First-principles data

Task: estimate the r2SCAN+U result for LaCrMoO6 (C2/c).
Answer: calculated band gap 1.41 eV

Task: estimate the HSE06 result for CsSb (P212121).
Answer: calculated band gap 1.12 eV
Measurements on CsSb (P212121) find a band gap of 0.8 eV.

Q: What does r2SCAN give for La2Ni2I (C2/m)?
A: The calculated band gap is 0.00 eV.

Q: What does HSE06 give for Lu2O2(CN2) (P-3m1)?
A: The calculated band gap is 5.16 eV.

Task: estimate the TASK result for Li4SnS4 (lithium orthothiostannate) (C2/c).
Answer: calculated band gap 3.37 eV
Experimentally, Li4SnS4 (orthorhombic, Pnma) has a band gap of 3.54 eV.

Q: What does r2SCAN+rVV10 give for Tl3ErBr6 (C2) (remark: 4f levels left out)?
A: The calculated band gap is 3.40 eV.

Q: What does r2SCAN give for Lu2Ru3Si5 (Ibam)?
A: The calculated band gap is 0.00 eV.

Task: estimate the r2SCAN result for Li4NiPtSb2 (I-42d).
Answer: calculated band gap 0.00 eV

Task: estimate the HSE06 result for CsTa(PO4)2 (C2/m).
Answer: calculated band gap 5.11 eV

Task: estimate the HSE06 result for BaYCuSe3 (Cmcm).
Answer: calculated band gap 1.81 eV

Q: What does HSE06 give for Rb2Zn2W3O12 (R3)?
A: The calculated band gap is 5.77 eV.

Q: What does HSE06 give for Lu2CI2 (R-3m)?
A: The calculated band gap is 1.11 eV.